- olivine-type Mg$_{2}$GeS$_{4}$, point defect Mg$_\text{Ge}$: r²SCAN with HSE06 band edges (remark: further charges may be stable) no. of unpaired e⁻ (charge +2) 0.00, no. of unpaired e⁻ (charge -1) 1, no. of unpaired e⁻ (charge -2) 0.00
- Ag2HgSiS4 (space group Pmn21), Si vacancy: r²SCAN with HSE06 band edges (remark: further charges may be stable) no. of unpaired e⁻ (charge +2) 0.00, no. of unpaired e⁻ (charge 0) 0.00, no. of unpaired e⁻ (charge -2) 0.00, no. of unpaired e⁻ (charge -3) 1, no. of unpaired e⁻ (charge -4) 0.00
- Ba2PtZrO6 (space group Fm-3m), La on Ba's site: r²SCAN with HSE06 band edges (remark: further charges may be stable) no. of unpaired e⁻ (charge +1) 0.00, no. of unpaired e⁻ (charge 0) 1
- Ba3HfF10 (space group Cmcm), interstitial Ba: r²SCAN with HSE06 band edges (remark: further charges may be stable) no. of unpaired e⁻ (charge +2) 0.00, no. of unpaired e⁻ (charge +1) 1, no. of unpaired e⁻ (charge 0) 0.00
- SrS$_{2}$ (space group I4/mcm), point defect P$_\text{S}$: r²SCAN with HSE06 band edges (remark: further charges may be stable) no. of unpaired e⁻ (charge 0) 1, no. of unpaired e⁻ (charge -1) 0.00
- PtP$_{2}$S$_{6}$ (space group C2), point defect V$_\text{Pt}$: r²SCAN+rVV10 with HSE06 band edges (remark: further charges may be stable) no. of unpaired e⁻ (charge +1) 1, no. of unpaired e⁻ (charge 0) 0.00, no. of unpaired e⁻ (charge -3) 1
- Sr2InNbO6 (space group P21/c), Sr on In's site: r²SCAN with HSE06 band edges (remark: further charges may be stable) no. of unpaired e⁻ (charge +1) 0.00, no. of unpaired e⁻ (charge 0) 1, no. of unpaired e⁻ (charge -1) 0.00
- cristobalite-type BPO$_{4}$ (space group I$\bar{4}$), point defect Ge$_\text{B}$: r²SCAN with HSE06 band edges (remark: further charges may be stable) no. of unpaired e⁻ (charge +1) 0.00, no. of unpaired e⁻ (charge 0) 1, no. of unpaired e⁻ (charge -1) 0.00